Q: What does r²SCAN+rVV10 give for thorium cobalt gallium hydride (ThCoGaH₂) (space group No. 187)?
A: The magnetization M is 0.0 μB/atom.

Q: What does DFT (r2SCAN) give for cesium thallium tantalum sulfide (CsTl₂TaS₄) (space group No. 112)?
A: The volume is 32 Å3/atom.

Task: estimate the DFT (r2SCAN) result for hafnium niobium boride (HfNbB₃) (space group No. 63).
Answer: magnetization M 0.0 μB/atom

Task: estimate the r²SCAN+rVV10 result for BiLaOSe₂ (space group No. 129).
Answer: density 6.97 g/cm³, formation energy ΔEcp relative to the most competing phases -6 meV/atom and cohesion energy 4.95 eV/atom